Calculated properties

HSE gives H interstitial near the o-HfO2(100)/a-SiO2 interface (4.0 Å into the orthorhombic HfO2 from interface 2, bonded to 1 O at charge +1, bonded to 3 Hf at charge -1) (remark: one site in one model; a metastable level; the H stays a proton, with its electrons on the stack's own atoms; this method missed its lab check; includes rebonding) an ε_vert(0 → +1) − E_VBM(orthorhombic HfO2) of 3.89 eV, an ionic relaxation energy in charge state +1 after a vertical transition from charge state 0 of 1.33 eV and a ΔQ (+1/0) of 3.8 amu^½ Å.